Q: What does LDA give for trigonal Hf2MoSe3Te3 (P3m1)?
A: The near-Fermi-level density of states (DOS, window half-width ≈ 0.2 eV) is 0.337 states/eV per atom.

Q: What does r2SCAN give for Zr2N2O (C2/m) (+2% biaxial strain in the (100) plane)?
A: The a-axis length is 13.37 angstrom, the b is 3.364 angstrom, the lattice constant c is 8.402 angstrom, the ρ_calc is 6.069 g/cm³, the mean NN distance is 2.151 angstrom and the shortest O nearest-neighbour distance is 2.207 angstrom.

Q: What does HSE06 give for cubic strontia (Pm-3m)?
A: The calculated smallest valence-to-conduction band gap at the same k-point is 4.363 eV and the directionally averaged hole effective mass (harmonic mean) is 0.739 m0.
Experiment gives SrO (phase not stated) a smallest direct gap of 5.79 eV (2 K, at X).

Task: estimate the PBEsol result for monoclinic Ca4SbBr5 (C2/m) (uniaxially strained by +1.5% along [010]).
Answer: mean atomic volume 32.6 Å3/atom